DFT results

* baddeleyite-type hafnium oxide, complex of an aluminum-for-hafnium substitution and an indium-for-hafnium substitution, charge -1, spin 1/2, about C1 symmetry, nucleus: Hf with 7 O at 2.03 to 2.29 Å, 2.13 Å from the atom with the most spin: hybrid DFT (HSE06) (remark: this charge is never the stable one) Voronoi spin population of the atom -0.016 electrons, site-projected net spin of s character (PAW sphere) -0.001 electrons, integrated p spin density inside the atomic PAW sphere -0.001 electrons, d contribution to the site's PAW-sphere spin magnetisation -0.015 electrons
* wurtzite aluminum nitride, complex of a hafnium-for-aluminum substitution and a hafnium-for-aluminum substitution, charge +1, spin 1/2, about Cs symmetry, nucleus: Hf with 4 N at 2.03 to 2.08 Å, part of the defect and with the most spin, mean of 2 alike: hybrid DFT (HSE06) Voronoi spin population of the atom 0.275 electrons, site-projected net spin of s character (PAW sphere) 0.002 electrons, integrated p spin density inside the atomic PAW sphere 0.014 electrons, d contribution to the site's PAW-sphere spin magnetisation 0.146 electrons
* germanium-I, complex of a substitutional nitrogen dopant and an oxygen interstitial defect, at the measured lattice, charge 0, spin 1/2, about C1 symmetry, nucleus: Ge with 4 Ge at 2.45 Å, 6.17 Å from the atom with the most spin: hybrid DFT (HSE06) Voronoi spin population of the atom 0.020 electrons, site-projected net spin of s character (PAW sphere) 0.003 electrons, integrated p spin density inside the atomic PAW sphere 0.009 electrons
* diamond cubic silicon (Fd-3m, cubic), complex of a substitutional gold dopant and a substitutional antimony dopant, charge +1, spin 1/2, about Cs symmetry, nucleus: Si with 4 Si at 2.35 to 2.36 Å, 3.77 Å from the atom with the most spin, mean of 2 alike: hybrid DFT (HSE06) (remark: the ground state is unsure) Voronoi spin population of the atom 0.032 electrons, site-projected net spin of s character (PAW sphere) 0.002 electrons, integrated p spin density inside the atomic PAW sphere 0.013 electrons, d contribution to the site's PAW-sphere spin magnetisation 0.001 electrons